| Compound | Space group | Case | Method | Remark | Energy of formation [eV] |
|---|---|---|---|---|---|
| Rh4Sn5 | Fmmm, #69 | neutral Sn_Rh (site 3 of 3), 36-atom supercell, Rh-rich conditions | MACE-MPA-0 (machine-learned potential) | - | 2.35 |
| Ti2NbMn3 | P4/mmm, #123 | neutral Vac_Nb, 24-atom simulation cell, with respect to the elemental phases | r²SCAN | doubtful | 2.99 |
| Au4Zn3In | P4/mmm, #123 | neutral Vac_Zn (site 1 of 3), 32-atom simulation cell, with respect to the elemental phases | MS-B86bl | doubtful: it includes the strain energy of another functional's geometry | 0.54 |
| Mg3Pd2AuGa3 | P-62m, #189 | neutral Au_Ga, 27-atom simulation cell, with respect to the elemental phases | r2SCAN+SOC | doubtful: it includes the strain energy of another functional's geometry | 0.05 |
| V4GeSiN2 | P-6m2, #187 | neutral He_i, 32-atom simulation cell, with respect to the elemental phases | r²SCAN | - | 4.67 |
| TiPd14Sn | P4/mmm, #123 | neutral Vac_Pd (site 4 of 5), 32-atom simulation cell, with respect to the elemental phases | r²SCAN | - | 1.02 |
| TaNiGa | F-43m, #216 | neutral Vac_Ni, 24-atom simulation cell, with respect to the elemental phases | HSE | doubtful: it includes the strain energy of another functional's geometry | 2.93 |
| TiNi2Al | P6_3/mmc, #194 | neutral Ti_Ni, 32-atom simulation cell, with respect to the elemental phases | HSE | doubtful: it includes the strain energy of another functional's geometry | 2.03 |
| W3MoSe7Te | Pm, #6 | neutral Te_Se (site 6 of 7), 24-atom simulation cell, with respect to the elemental phases | HSE06+D3(BJ) | doubtful: it includes the strain energy of another functional's geometry | 0.59 |
| Si9C | I-4, #82 | neutral Vac_Si (site 1 of 3), 30-atom supercell, Si-rich conditions | vdW-DF | doubtful: it includes the strain energy of another functional's geometry | 2.52 |
| Y2Pd3AgAl4 | P-4m2, #115 | neutral Vac_Al (site 2 of 3), 30-atom simulation cell, with respect to the elemental phases | GGA-PBEsol | doubtful: it relaxed to a cell whose proportions differ from the given one's by over 8% | 2.06 |
| Al6PAs5 | P-4m2, #115 | neutral Vac_Al (site 2 of 3), 48-atom simulation cell, with respect to the elemental phases | PET-MAD-S 1.6 (machine-learned potential) | doubtful: the cell, or its vacuum, may be too small for this result | 3.78 |
| Hf3Mn8Al | P3m1, #156 | neutral Vac_Hf (next to 4 Hf and 12 Mn), 36-atom simulation cell, with respect to the elemental phases | r²SCAN | doubtful: the cells may be in different spin or electronic states, so their differences needn't come from the stated change | 1.94 |
| MgZn2S2Se | P3m1, #156 | neutral Vac_Mg (next to 4 S), 48-atom simulation cell, with respect to the elemental phases | GGA-PBEsol | - | 5.57 |
| LaMn2Al2C | P4/mmm, #123 | neutral C_Al, 24-atom simulation cell, with respect to the elemental phases | MACE-MPA-0 (machine-learned potential) | - | 1.70 |
| Ca3Pd2In3Ge | P31m, #157 | neutral Ca_i, 27-atom simulation cell, with respect to the elemental phases | HSE | doubtful: it includes the strain energy of another functional's geometry | 3.24 |
| Co2AlGe | P4/mmm, #123 | neutral Vac_Al, 32-atom simulation cell, with respect to the elemental phases | GGA-PBEsol | - | 1.76 |
| Lu2ZnO4 | C2/m | neutral Lu interstitial, 28-atom cell, from the pure elements | r²SCAN | - | -1.04 |
| Ti6In2N | P-3m1, #164 | neutral O_i, 27-atom simulation cell, with respect to the elemental phases | AM05 | doubtful: it includes the strain energy of another functional's geometry | -3.74 |
| In3Ga5P5As3 | Pmm2 | neutral As-on-In antisite (next to 4 P), 32-atom cell, from the pure elements | MACE-MPA-0 (machine-learned potential) | - | 1.51 |
| Y2Ni2O7 | Fd-3m | neutral O interstitial, 44-atom cell, from the pure elements | HSE | doubtful: it includes the strain energy of another functional's geometry | 2.02 |
| Zr2VCN2 | P3m1, #156 | neutral Va_N (next to 6 Zr), 24-atom simulation cell, with respect to the elemental phases | DFT-LDA | doubtful: it includes the strain energy of another functional's geometry | 4.03 |
| Ge5Si7C4 | P1 | neutral Ge vacancy (site 4 of 5), 32-atom cell, from the pure elements | DFT-LDA | doubtful: it includes the strain energy of another functional's geometry | 0.63 |
| Al2NP | Pmn2_1, #31 | neutral O_i, 32-atom simulation cell, with respect to the elemental phases | GGA-PBEsol | - | -2.72 |